Calculated properties

Calculations on tetragonal Cs4Au3Cl (cesium gold chloride) (space group I4/mmm, #139) with r2SCAN's bands fitted to HSE06's (with spin-orbit coupling) yield an Eg used (HSE06+SOC, < 0 for band overlap) of 2.69 eV.
With r2SCAN's bands fitted to HSE06's (with spin-orbit coupling), we obtain for InSb-I an Eg used (HSE06+SOC, < 0 for band overlap) of 0.12 eV.
Calculations on tetragonal ordered HgSe0.5S0.5 (space group I-42d, #122) (temperature: 300, bands: hse06, doping: 20) with r2SCAN's bands fitted to HSE06's (with spin-orbit coupling) yield an Eg used (HSE06+SOC, < 0 for band overlap) of 0.01 eV.
With r2SCAN's bands fitted to HSE06's (with spin-orbit coupling), we obtain for kesterite-type Cu2ZnGeS4 an Eg used (HSE06+SOC, < 0 for band overlap) of 2.00 eV.
Calculations on orthorhombic ordered Sn0.75Ge0.25 (space group Pmn21, #31) (temperature: 300, bands: hse06, doping: 18) with r2SCAN's bands fitted to HSE06's (with spin-orbit coupling) yield an Eg used (HSE06+SOC, < 0 for band overlap) of 0.06 eV.
With r2SCAN's bands fitted to HSE06's (with spin-orbit coupling), we obtain for orthorhombic TlGaTeS (space group Fmmm, #69) (temperature: 900, bands: hse06, doping: 19) an Eg used (HSE06+SOC, < 0 for band overlap) of 0.61 eV.
Calculations on rhombohedral AuOCl (space group R-3, #148) (temperature: 600, bands: hse06, doping: 21) with r2SCAN's bands fitted to HSE06's (with spin-orbit coupling) yield an Eg used (HSE06+SOC, < 0 for band overlap) of 2.50 eV.
With r2SCAN's bands fitted to HSE06's (with spin-orbit coupling), we obtain for tetragonal ZnGaAlGeN4 (space group I-4, #82) (temperature: 600, bands: hse06, doping: 21) an Eg used (HSE06+SOC, < 0 for band overlap) of 3.55 eV.
With r2SCAN's bands fitted to HSE06's (with spin-orbit coupling), we obtain for PtGeTe (space group Pca21) (temperature: 300, bands: hse06, doping: 19) an Eg used (HSE06+SOC, < 0 for band overlap) of 0.32 eV.
With r2SCAN's bands fitted to HSE06's (with spin-orbit coupling), we obtain for orthorhombic Sr3Bi2O (strontium bismuth oxide) (space group Pbam, #55) (temperature: 300, bands: hse06, doping: 20) an Eg used (HSE06+SOC, < 0 for band overlap) of 0.07 eV.
Calculations on Ag2ZnSiTe4 (space group Pmn21) (temperature: 600, bands: hse06, doping: 19) with r2SCAN's bands fitted to HSE06's (with spin-orbit coupling) yield an Eg used (HSE06+SOC, < 0 for band overlap) of 0.95 eV.
Calculations on tetragonal LiZn2AlS4 (lithium zinc aluminum sulfide) (space group I-4, #82) (temperature: 600, bands: hse06, doping: 21) with r2SCAN's bands fitted to HSE06's (with spin-orbit coupling) yield an Eg used (HSE06+SOC, < 0 for band overlap) of 4.08 eV.
With r2SCAN's bands fitted to HSE06's (with spin-orbit coupling), we obtain for monoclinic K2SbAsS4 (space group Pc, #7) (temperature: 600, bands: hse06, doping: 21) an Eg used (HSE06+SOC, < 0 for band overlap) of 2.47 eV.
Calculations on rhombohedral ScRhSe3 (scandium rhodium selenide) (space group R3c, #161) (temperature: 600, bands: hse06, doping: 21) with r2SCAN's bands fitted to HSE06's (with spin-orbit coupling) yield an Eg used (HSE06+SOC, < 0 for band overlap) of 0.41 eV.
With r2SCAN's bands fitted to HSE06's (with spin-orbit coupling), we obtain for triclinic Na-Zn-Pb-Sn compound Na2ZnPbSn4 (space group P1, #1) (temperature: 600, bands: hse06, doping: 19) an Eg used (HSE06+SOC, < 0 for band overlap) of 0.37 eV.
Calculations on tetragonal Li4Ti4Ni5Ge5 (lithium titanium nickel germanide) (space group I-4, #82) (temperature: 600, bands: hse06, doping: 21) with r2SCAN's bands fitted to HSE06's (with spin-orbit coupling) yield an Eg used (HSE06+SOC, < 0 for band overlap) of 0.78 eV.
With r2SCAN's bands fitted to HSE06's (with spin-orbit coupling), we obtain for Ag3AuIn2Ga2Te8 (space group P-4) (temperature: 900, bands: hse06, doping: 19) an Eg used (HSE06+SOC, < 0 for band overlap) of 0.69 eV.
Calculations on orthorhombic Ac2BiO2 (actinium bismuth oxide) (space group Cmce, #64) (temperature: 300, bands: hse06, doping: 20) with r2SCAN's bands fitted to HSE06's (with spin-orbit coupling) yield an Eg used (HSE06+SOC, < 0 for band overlap) of 0.31 eV.
Calculations on anti-Ruddlesden-Popper Ba4Bi2O (temperature: 300, bands: hse06, doping: 20) with r2SCAN's bands fitted to HSE06's (with spin-orbit coupling) yield an Eg used (HSE06+SOC, < 0 for band overlap) of 0.48 eV.
Calculations on pyrite-type PtAs2 with r2SCAN's bands fitted to HSE06's (with spin-orbit coupling) yield an Eg used (HSE06+SOC, < 0 for band overlap) of 0.64 eV.
Calculations on Cs2NaNi3RhTe6 (space group R-3m) (temperature: 300, bands: hse06, doping: 19) with r2SCAN's bands fitted to HSE06's (with spin-orbit coupling) yield an Eg used (HSE06+SOC, < 0 for band overlap) of 1.04 eV.
Calculations on tetragonal Mg5Bi2Sb8 (magnesium bismuth antimonide) (space group I4122, #98) (temperature: 900, bands: hse06, doping: 19) with r2SCAN's bands fitted to HSE06's (with spin-orbit coupling) yield an Eg used (HSE06+SOC, < 0 for band overlap) of 1.05 eV.
Calculations on cubic GeTe (space group Fm-3m, #225) (temperature: 300, bands: hse06, doping: 19) with r2SCAN's bands fitted to HSE06's (with spin-orbit coupling) yield an Eg used (HSE06+SOC, < 0 for band overlap) of 0.29 eV.
Calculations on monoclinic CsKSb2S4 (space group C2, #5) (temperature: 600, bands: hse06, doping: 21) with r2SCAN's bands fitted to HSE06's (with spin-orbit coupling) yield an Eg used (HSE06+SOC, < 0 for band overlap) of 2.39 eV.